r²SCAN predicts that As2Mg6Mn (P-62c) (remark: not the ground state) has a volume of 20.3 A^3/atom.
GGA-PBEsol predicts that Fe2Ni6Pd (C2/m) has a volume of 11.1 A^3/atom.
GLLB-SC gives ordered SrSe0.25Te0.75 (Cmmm) (+1.2% uniaxial strain parallel to [100]) a computed E_gap of 3.50 eV.
LDA gives p-chloranil (C6Cl4O2) a computed E_gap of 1.25 eV.